1. Al2GaIn2Sb5 in I-4m2, #119, (100) surface, 8.9 Å thick layer: MS0 theoretical smallest direct gap 0.760 eV
2. FeUSi in Pnma, #62, Co_{Fe} defect, 1 out of 8: GGA-PBEsol substitution energy -0.12 eV
3. CuCaAsF in P4/nmm, #129: r²SCAN volume 16.3 Å³/atom
4. Rh2Co3Ru3 in Pmm2, #25: MACE-MPA-0 (machine-learned potential) shear modulus (Hill average) 128.2 GPa, Young's modulus (Hill average) 328.6 GPa, highest zone-centre vibration of the computed cell 225.8 cm⁻¹, energy of mixing from Ru3Rh5 and Ru3Co5 in the Pmm2 structure 11.64 meV/atom, Poisson's ratio (Hill average) 0.282, longitudinal speed of sound in a polycrystal 6.180 km/s
5. ZrYAs in I4/mmm, #139, (100) surface, 8.1 Å thick layer: GGA-PBEsol density of states within about 0.2 eV of the Fermi level 1.054 states/eV per atom
6. La4PoTe3 in Pm-3m, Sn substituting for Po, 1 in 4: GGA-PBEsol (remark: doubtful) substitution energy 0.62 eV
7. AgIrSc2 in P4/mmm, #123, Pb_{Ag} defect, 1 out of 8: GGA-PBEsol density of states within about 0.4 eV of the Fermi level 0.605 states/eV per atom
8. VZrO4 in C2/m, #12, F_{O} defect (site 2 of 4), with 4.17% fluorine: r²SCAN+D3(BJ) (remark: doubtful) theoretical widest gap near the Fermi level 1.832 eV
9. TiRb2Br4I2 in C2/m, #12, (001) surface, 12.4 Å thick layer: SCAN+rVV10 (remark: doubtful: it includes the strain energy of another functional's geometry) surface energy 0.12 J/m2
10. GaIr3Sc2 in P-3m1, #164: GGA-PBEsol (remark: without LO-TO splitting) highest zone-center phonon frequency 300 cm-1
11. RhTa in P4/mmm, #123: MVS theoretical band gap 0.00 eV; vs experimental value: RhTa (phase not stated): band gap = 0 eV (a metal, no gap)
12. ZnLiPO4 in I-4, #82, (100) surface, 11.8 Å thick layer: optB88-vdW ionization energy 7.64 eV
13. Zn6Mg2S7Se in Cm, #8, In_{Zn} defect (site 1 of 6), 1 out of 12: vdW-DF-C09 theoretical widest gap near the Fermi level 1.634 eV, theoretical gap between filled and empty levels 0.000 eV
14. Ga3In3B2As8 in Pm, #6, Zn_{In} defect (site 1 of 3), 1 out of 6: PET-OMat-S (machine-learned potential) substitution energy -0.08 eV
15. Al2NiTi in P3m1, #156, neutral Ni_{Al} defect (12-fold site), 36-atom supercell, referenced to the pure elements: GGA-PBEsol formation energy -0.75 eV
16. Y2RuCo, (110) film, about 7 Å thick, with Fe for the outermost Co: GGA-PBEsol density of states within about 0.2 eV of the Fermi level 1.407 states/eV per atom, spin polarisation near the Fermi level -59.17 %, largest spin moment on one atom 2.445 μB